According to DFT-PBEsol, Ag1 Au7 Bi2 In4 Sb2 (Cm) has a DOS near EF (about ±0.4 eV) of 0.383 states/eV per atom.
At the r2SCAN+SOC level, a sodium substitutional (Na_Au) in fcc Au (on 1 of 27 sublattice sites) (remark: doubtful) shows a DOS near EF (about ±0.4 eV) of 0.283 states/eV per atom.
According to DFT-PBEsol, Ni substituting for Zn (site 3 of 3) in Ca2Zn4AlGe3 (P-4m2) (1 in 16) has a DOS near EF (about ±0.4 eV) of 0.210 states/eV per atom.
At the DFT-r2SCAN level, Sr2Zn3InGe4 (P-4m2) shows a DOS near EF (about ±0.4 eV) of 0.208 states/eV per atom.